Calculated properties

At the GGA-PBE level, a sheet of Sn2GeSb6Se6Te6 (remark: doubtful) shows an electron affinity (EA) of 4.7 eV.